DFT results

Crystal & Symmetry & Case & Functional & Remark & Result \\
\hline
Cd$_{2}$Zn$_{3}$S$_{2}$Se$_{3}$ & R3m, No. 160 & - & PET-OMAD-S (machine-learned potential) & - & incompressibility 61 GPa \\
TaNbV$_{2}$N$_{4}$ & P$\bar{6}$m2, No. 187 & Ru atom occupying a Ta lattice site, substitution level 1/4 & r²SCAN+SOC & - & DOS within ~0.4 eV of E$_{F}$ 0.342 states/eV per atom \\
Y$_{4}$RuPt$_{3}$ & P4/mmm, No. 123 & (110) slab, 7.3 Å thick film & GGA-PBEsol & doubtful & DOS within ~0.2 eV of E$_{F}$ 0.762 states/eV per atom \\
ScNbGe & I4/mmm, No. 139 & - & r²SCAN & - & DOS within ~0.2 eV of E$_{F}$ 0.977 states/eV per atom \\
Sr$_{2}$SnO$_{4}$ & Cmce, No. 64 & Bi atom occupying a Sn lattice site, substitution level 1/4 & WC & doubtful: it includes the strain energy of another functional's geometry & substitutional energy 2.91 eV \\
BaPdGe & P2$_{1}$3, No. 198 & - & HSE06 & - & DOS within ~0.4 eV of E$_{F}$ 0.254 states/eV per atom \\
MgLaNi$_{2}$Ga$_{2}$ & P$\bar{3}$m1, No. 164 & (11$\bar{2}$0) slab, 8.4 Å thick film & r²SCAN & - & surface energy γ 1.33 J m-2 \\
Ag$_{2}$CdGeS$_{4}$ & Pmn2$_{1}$, No. 31 & - & LDA & - & ΔH$_{f}$ -0.40 eV/atom \\
Ba$_{2}$MgPd$_{4}$In$_{3}$ & P$\bar{4}$m2, No. 115 & neutral Mg antisite on the Pd site (site 1 of 3), 30-site supercell & BEEF-vdW & - & DOS within ~0.4 eV of E$_{F}$ 0.575 states/eV per atom \\
L21 MnCo$_{2}$Ge & - & As atom occupying a Co lattice site, 12.5% As-doped & GGA-PBEsol & - & DOS within ~0.4 eV of E$_{F}$ 0.556 states/eV per atom; degree of spin polarisation around E$_{F}$ -3.78 %; net μ$_{spin}$ per cell 20 μ_B; largest local magnetic moment (spin contribution) 3.083 μ_B \\
K$_{2}$Cd$_{2}$STe$_{2}$ & C2/m, No. 12 & - & r²SCAN & - & reciprocal of the direction-averaged inverse hole effective mass 0.538 m_e; modulus of rigidity (Hill average) 8.31 GPa; Young's modulus (Voigt–Reuss–Hill average) 21.87 GPa; ν$_{H}$ 0.317; polycrystalline longitudinal elastic wave velocity v$_{l}$ 2.724 km s⁻¹; speed of sound (shear waves, polycrystal) 1.411 km s⁻¹ \\
ZrMo$_{4}$ & - & (100) film, t$_{film}$ ≈ 7 Å, surface ∥ parent {210}_cubic & HSE12s+SOC & - & DOS within ~0.2 eV of E$_{F}$ 0.704 states/eV per atom \\